Simulation summary

- WNb4C2N3 [#187]: mBEEF density of states within about 0.2 eV of the Fermi energy 0.340 states/eV per atom
- intermetallic IrNiCuAl [#216], on the lattice of IrPtCuAl: GGA-PBEsol density of states within about 0.2 eV of the Fermi energy 0.531 states/eV per atom, average Fermi velocity 3.998 10⁵ m/s, max. atomic spin moment m_s 0.000 μ_B, free-carrier plasma energy averaged over all directions 4.724 eV, ρ_0λ averaged over transport directions 12.34 10⁻¹⁶ Ω m²
- L12 Pd3Cr, +2.25% shear strain between [110] and [001]: GGA-PBEsol (remark: not the ground state) density of states within about 0.2 eV of the Fermi energy 1.312 states/eV per atom, average Fermi velocity 2.577 10⁵ m/s, spin polarization around the Fermi energy 58.00 %, max. atomic spin moment m_s 2.689 μ_B, energy relative to the unstrained structure 2.655 meV/atom, τ_shear 2.672 GPa
- PbSi3 [C2/m], on the lattice of GeSi3: r²SCAN density of states within about 0.2 eV of the Fermi energy 0.121 states/eV per atom
- TiRuIr6 [P4/mmm]: GGA-PBEsol density of states within about 0.2 eV of the Fermi energy 0.825 states/eV per atom, G_VRH 221.8 GPa, VRH Young's modulus 548.7 GPa, elastic modulus C11 670.6 GPa, elastic modulus C12 132.7 GPa, elastic modulus C13 238.6 GPa
- ZrCuSn [P63mc], +1.5% biaxial strain in the (0001) plane, other dimensions held: r²SCAN density of states within about 0.2 eV of the Fermi energy 0.331 states/eV per atom, energy relative to the unstrained structure 7.312 meV/atom, mean biaxial stress (tension positive) 4.046 GPa
- HfTi2N2 (hafnium titanium nitride) [#71]: WC density of states within about 0.2 eV of the Fermi energy 0.397 states/eV per atom
- Ru3Si [Fm-3m]: r²SCAN density of states within about 0.2 eV of the Fermi energy 0.891 states/eV per atom, average Fermi velocity 2.679 10⁵ m/s, spin polarization around the Fermi energy 30.53 %, max. atomic spin moment m_s 1.744 μ_B
- TiCl3 (titanium chloride) [#148], at 3 GPa: rVV10 density of states within about 0.2 eV of the Fermi energy 0.665 states/eV per atom, spin polarization around the Fermi energy 99.89 %, max. atomic spin moment m_s 0.802 μ_B
- LiAg2Si (lithium silver silicide) [#225]: GGA-PBEsol density of states within about 0.2 eV of the Fermi energy 0.237 states/eV per atom, average Fermi velocity 11.13 10⁵ m/s
- YNiB2 (yttrium nickel boride) [#38], at 6 GPa: HISS density of states within about 0.2 eV of the Fermi energy 0.327 states/eV per atom, average Fermi velocity 4.241 10⁵ m/s
- Mo2Rh [Fd-3m]: HISS density of states within about 0.2 eV of the Fermi energy 0.400 states/eV per atom